Computed values

1. cubic diamond (C), Co on a lattice site, charge -1, spin 1, about C3v symmetry, nucleus: Co with 4 C at 1.76 Å, part of the defect and with the most spin: r2SCAN on HSE06 geometries (remark: not checked against measurements) C<sub>Q</sub>(⁵⁹Co) 193 MHz
2. hexagonal La<sub>2</sub>O<sub>3</sub>, substitutional Co on the La site, charge +1, spin 5/2, about C3v symmetry, nucleus: Co with 4 O at 1.79 to 1.84 Å, part of the defect and with the most spin: DD-PBE0 on HSE06 geometries (remark: not checked against measurements) C<sub>Q</sub>(⁵⁹Co) 71.6 MHz